Calculated properties

According to r²SCAN+rVV10, single Ni atom on unsupported 1H-phase WSe2 monolayer with a W vacancy and three of the Se atoms bonded to it also missing, cut from the upper face (where it lands from above) (remark: this method missed its lab check) has a z coordinate relative to the sheet's mid-plane of 0.19 Å. According to RPBE on r²SCAN+rVV10 geometries, a short-circuited Mo(110)/Hf0.5Zr0.5O2(001)/Mo(110) capacitor with a monoclinic (P21/c) film (8 cation planes thick, ordered alloy, clamped to the polar phase's lattice, twofold axis a along the polar phase's long axis, bcc Mo strained to fit the film, abrupt single-domain model) (remark: not checked against measurements) has a magnitude of the film's internal electric field along the surface normal of 0.2 MV/cm. According to DD-r²SCAN, a Ru substitutional on Hf in m-HfO2 (in its lowest form at each charge) (remark: the supercell may bias an open shell's anisotropy; not checked against measurements) has a strain derivative of the defect formation energy, dE_f/dε, for biaxial tension in the (001) plane, q = -1, E_F at the VBM of 23 meV/% and a strain derivative of the defect formation energy under uniaxial tension along [100], charge state -1, Fermi level at the VBM of -57 meV/%. At the rev-vdW-DF2 level, CH3CH* → CH2CH* + H* on Al/Ir-terminated IrAl(110) shows a carbon-hydrogen distance in the activated complex (bond being broken) of 1.51 Å, a magnitude of the TS imaginary frequency with the slab atoms held fixed of 673 cm-1, a net adsorbate charge at the transition state from Bader analysis of -0.44 e and a ZPE difference between transition state and initial state of -0.12 eV. At the r²SCAN with semicore states level, an In atom (bonded to 6 O at 2.09 to 2.38 Å) in InGaZnO4 (amorphous, low density, 5.24 g/cm³) (defect-free, quenched sample 8) (remark: such values missed their lab check, which had only other elements; a learned potential made the glass) shows a C_Q (e²qQ/h) of ¹¹⁵In of 219 MHz. At the r²SCAN-D4//ωB97X-D3(BJ) level, the gas-phase dissociation MoO2(NEt2) → MoO2 + NEt2 (remark: not checked against measurements) shows a dissociation energy at 0 K of 3.77 eV. According to RPBE on rescaled r²SCAN geometries, a free-standing 1.07 nm thick (100) film of Cu (space group Fm-3m) (6 atomic layers, with 7.8 H atoms/nm² adsorbed in an ordered layer on the top face, 300 K, current along [001]) (remark: not checked against measurements) has a ballistic Landauer conductance per unit width at μ − E_F = -0.2 eV of 8.37 G₀/nm, a ballistic Landauer conductance per unit width at μ − E_F = -0.1 eV of 8.85 G₀/nm, a ballistic Landauer conductance per unit width at μ − E_F = +0.1 eV of 10.1 G₀/nm and a ballistic Landauer conductance per unit width at μ − E_F = +0.2 eV of 10.8 G₀/nm. At the r²SCAN on HSE06 geometries level, the Ge–As complex (Ge_Si–As_Si) in α-quartz SiO2 (space group P3_221, No. 154) (charge 0, spin 1/2, about C1 symmetry, nucleus: O with 1 Si at 1.62 Å and 1 As at 1.74 Å, 1.74 Å from the atom with the most spin) (remark: this charge is never the stable one; in a test radical the isotropic part was over 25% off the all-electron value) shows an isotropic hyperfine interaction with the oxygen-17 nucleus of -53.6 MHz and an anisotropic ¹⁷O hyperfine coupling constant b (A∥ = a + 2b) of -4.61 MHz. At the r²SCAN level, Al0.67Sc0.33N in the flat-layer P6_3/mmc-type hexagonal structure (planarity imposed), 4.17% of cation sites occupied by Gd (stress-free, one quasi-random Al30Sc16Gd2N48 cell) (remark: not checked against measurements) shows a relative energy with respect to the wurtzite phase of 106.7 meV per formula unit. At the scalar-relativistic MP2 level, the Cr–Ni pair (neutral atoms, isolated) (lowest electronic state found, relative to the separate atoms) (remark: not checked against measurements; far from CCSD(T), as second order isn't enough) shows a two-body interaction energy at 1.2 Å separation of 18.75 eV. According to r²SCAN+rVV10//rev-vdW-DF2, the reaction MoCp(CO)2(NO)* + O* → Mo(CO)2(NO)* + cyclo[CH(O)CHCHCHCH]* on Mo(111) (remark: this method puts whole depositions too far uphill) has an energy change of the surface reaction, each species adsorbed on its own of 1.23 eV. According to r²SCAN, the Co vacancy in CoSi (space group P2_13, No. 198) (remark: this method missed its lab check on diffusion in compounds) has a barrier height for migration of 3.32 eV and a Q (formation plus migration), stoichiometric crystal at 300 °C of 4.42 eV. At the ωB97M-V//ωB97X-D3(BJ) level, the dissociation of MoOF2⁻ into MoF2 and O⁻ in the gas phase (remark: not checked against measurements) shows a dissociation energy at 0 K of 6.90 eV. According to optB88-vdW on rev-vdW-DF2 geometries, an ordered monolayer of the carboxylic acid C9H18O2 (R-COOH → RCOO* + ½ H2, R = octyl) on bare Au(111) (3.92 molecules per nm², 2 per cell) (remark: this kind of calculation missed its lab check; such changes were mostly too negative; noisy by about 0.05 eV; without the herringbone reconstruction) has a work-function modification Δϕ due to the coating of -0.84 eV. According to transition-state theory on r²SCAN+rVV10 (no better than guessing on published processes), the initial uptake of tetrakis(dimethylamido)hafnium after the inhibitor bis(dimethylamino)dimethylsilane (100 Pa; a full layer wherever it stays) on bare Ru(0001) surface relative to amorphous HfO2 with 6.7 OH nm⁻² (precursor at 10 Pa) (remark: this method missed its lab check on sticking probabilities; first steps on ideal surfaces, not a film's selectivity; one patch of a glass that a learned potential made; the limits are for a further step that takes 1 s or no time; this approach missed its lab check on selectivity; uptake on HfO2 is rough; uptake on Ru(0001) may be too high) has a lower limit of log10 of the uptake-rate ratio Ru(0001)/HfO2 at 150 °C of -4.3, a lower limit of log10 of the uptake-rate ratio Ru(0001)/HfO2 at 250 °C of -3.4, a lower limit of log10 of the uptake-rate ratio Ru(0001)/HfO2 at 350 °C of -2.7, an upper limit of log10 of the uptake rate on Ru(0001) over that on HfO2 at 150 °C of 0.8, an upper limit of log10 of the uptake rate on Ru(0001) over that on HfO2 at 250 °C of 0.9 and an upper limit of log10 of the uptake rate on Ru(0001) over that on HfO2 at 350 °C of 0.9. According to LDA, Hf0.5Zr0.5O2 in the tetragonal P42/nmc structure with Zn replacing 3.12% of the cations, charge-balanced by vacancies on 1.56% of the O sites (clamped to the polar phase's (001) plane at 0% biaxial strain, in its own lowest orientation, one quasi-random Zr16Hf15ZnO63 cell) (remark: not checked against measurements) has an ε_∞ (mean) of 5.32. According to r²SCAN+rVV10//rev-vdW-DF2, the reaction NH* + O* → OH* + N* on Si-terminated CoSi2(111) precovered with 16.1 Si per nm² (1.12 nm² cell) (remark: not checked against measurements; the surface itself rearranges) has an energy change of the surface reaction, each species adsorbed on its own of -0.23 eV. At the RPBE ΔSCF on r²SCAN+rVV10 geometries level, an O atom (bonded to C, and to 2 Rh of the surface) of intact adsorbed acetone on pristine Rh(111) (coverage 1.01 per nm²) shows an O 1s BE (vs. E_F, one-point calibration to experiment) of 530.50 eV. At the RPBE//rev-vdW-DF2 level, CCHC(ads) → CHC(ads) + C(ads) on Ir(111) (remark: not checked against measurements) shows an energy change of the surface reaction, each species adsorbed on its own of 0.14 eV. At the B2GP-PLYP-D3(BJ)//ωB97X-D3(BJ) level, the gas-phase dissociative electron attachment e⁻ + GeMe2(tBu) → GeMe2 + tBu⁻ (remark: not checked against measurements; a structure keeps a stray imaginary mode) shows a thermodynamic energy threshold E_thr at 0 K of 1.91 eV. At the HSE06//r²SCAN+rVV10 level, the reaction OH(surface) + HF(g) → F(surface) + H2O(g) on hydroxylated α-Al2O3(0001) with 15.3 bridge-bonded OH per nm², in which 10.2 OH per nm² have been substituted by F (1.37 nm² cell) (remark: not checked against measurements) shows a mean energy of reaction for building up this coverage from zero of -0.57 eV and a ΔE_r averaged over the coverage interval starting at 5.1 nm⁻² and ending at this coverage of -0.43 eV. At the r²SCAN+rVV10 level, the reaction MoCl5 → MoCl4* + Cl* at a full inhibitor layer of acetic acid (bound by AcOH → C2H3O2* + ½ H2; 7.2 per nm²), less one molecule per cell, on bare Pt(111) surface (1.67 nm² cell) (remark: not checked against measurements; the adsorbed precursor is ionized, so this holds only at about one per cell; the inhibitors move aside, over an unknown barrier) shows a ΔE‡ (from the adsorbed state) of 1.41 eV. According to ωB97X-D3(BJ), an intermediate of the gas-phase silylation Ir(acac)(CO)2 + SiH2Cl2 → Ir(SiHCl2)(CO)2 + Hacac (singlet, whose only reacting bonds are the old Ir-O and the new Ir-Si; Hacac: acetylacetone (enol), acac: acetylacetonate) has a H-O internuclear distance for the bond formed in going from reactants to products of 2.56 Å and a Mayer bond order of the H–O bond formed in the reaction of 0.00. At the DD-PBE0 level, one Cl atom replacing one O atom in amorphous In-Ga-Zn oxide (In:Ga:Zn atomic ratio 2:2:1) (at an O site originally bonded to Ga at 1.93 Å, In at 2.09 Å, Zn at 2.15 Å, In at 2.15 Å, Fermi level at the conduction band minimum, against ½Cl2 and ½O2) (remark: a learned potential made the glass; not checked against measurements; one site in one model) shows a defect formation energy, q = +1 of 3.02 eV. According to r²SCAN, substitutional Cl on the Al site at the RuAl(110)/Ti(0001) coincidence interface (substituting for Al 0.4 Å from the interface plane, one solute atom per 1.26 nm², matched at 10:18 surface cells, rotated by 5.3°, Ti strained by -2.2% and -4.2%) (remark: not checked against measurements; an idealized interface, with no sites tried inside the Ti) has a solute segregation energy, referenced to a substitutional site in bulk RuAl (negative values favour segregation) of -1.23 eV. At the RPBE//PBE0-D3(BJ) level, the gas-phase reaction Hf(N(CH3)2)3Cp → Hf(CH3NCH2)(N(CH3)2)Cp + HN(CH3)2 (remark: the same calculation in ωB97M-V missed its lab check on main-group barriers; the saddle lies below the separated products) shows an enthalpy of activation at 298 K for a single step of 126.5 kJ mol⁻¹. At the r²SCAN-D4//ωB97X-D3(BJ) level, the vapor-phase elimination of atomic F from MoFCl4 to give MoCl4 (remark: not checked against measurements) shows a dissociation energy at 0 K of 3.58 eV. According to rev-vdW-DF2//r²SCAN+rVV10, the etch step *RuO + *F → RuOF(g) (the Ru is an adatom, and takes F from the terrace) on Ru(0001) with 4.0 F per nm² on its terrace (1.01 nm² cell) (remark: not checked against measurements; a higher saddle may lie on the way; a structure isn't fully relaxed; its electronic state is in doubt) has a ΔE‡ of 0.58 eV and an E_TS − E_products(ads) of 0.58 eV. At the r²SCAN level, Ca-doped polar orthorhombic HfO2 (Pca2₁) with Ca on 3.12% of cation sites and charge-compensating vacancies on 1.56% of O sites ((111) film at -1% biaxial strain, one quasi-random Hf31CaO63 cell, single domain, axis 1 the long one and 3 along the polarization as counted from fluorite) (remark: not checked against measurements) shows an elastic tensor component C44 of 94 GPa, an elastic tensor component C55 of 90 GPa and an elastic tensor component C66 of 129 GPa. According to rev-vdW-DF2, the C6H6/Ni(111) adsorption system (remark: this method missed its lab check) has a ΔE_ads (negative for stable adsorption) of -1.79 eV and a formation energy w.r.t. CH4(g) + H2(g) of 4.57 eV. At the r²SCAN-D4//ωB97X-D3(BJ) level, the gas-phase dissociative ionization e⁻ + HfBr(NMe2)2 → Hf(NMe2)2 + Br⁺ + 2 e⁻ (remark: not checked against measurements) shows a thermodynamic energy threshold E_thr at 0 K of 16.76 eV. According to transition-state theory on ωB97M-V//r²SCAN+rVV10 with a CCSD(T) cluster correction, the reaction Ge2H6(g) + H* → GeH3* + GeH4(g) (exchange with a surface group; the two bonds swap partners) at a surface Si atom on H-terminated Si(001)-(2×1) under −3.0% in-plane strain (2.22 nm² cell) (remark: not checked against measurements; a lower path may exist) has a log10(rate/s⁻¹) per free site from the gas at 1 Torr, 400 °C of -17.8, a log10(rate/s⁻¹) per free site from the gas at 1 Torr, 600 °C of -13.0, a log10(rate/s⁻¹) per free site from the gas at 1 Torr, 800 °C of -10.0, a log10(rate/s⁻¹) per free site from the gas at 1 Torr, 1000 °C of -7.8, a log k (base 10, s⁻¹) referenced to the adsorbed state, T = 400 °C of -9.6 and a log k (base 10, s⁻¹) referenced to the adsorbed state, T = 600 °C of -4.3.